First-principles data

Within DFT (PBEsol), a CuInP2S6-type monolayer of CuInP2Se6 at the transition state of uniform polarization reversal (the polar form is taken with its dipole pointing up, doped by two symmetric gates, carriers at 300 K, atoms held fixed) (remark: not checked against measurements) is found to have an electronic free energy relative to its polar form with 10×10¹³ holes per cm² of -93.85 meV per 10-atom cell, an electronic free energy relative to its polar form with 3×10¹³ holes per cm² of 14.25 meV per 10-atom cell, an electronic free energy relative to its polar form with 1×10¹³ holes per cm² of 46.89 meV per 10-atom cell, an electronic free energy relative to its polar form with no carriers of 63.37 meV per 10-atom cell, an electronic free energy relative to its polar form with 1×10¹³ electrons per cm² of 62.35 meV per 10-atom cell and an electronic free energy relative to its polar form with 3×10¹³ electrons per cm² of 57.49 meV per 10-atom cell.